DFT results

According to HSE06 hybrid DFT, AgZnCuY$_{3}$ [No. 139] has an energy of formation of -0.32 eV/atom.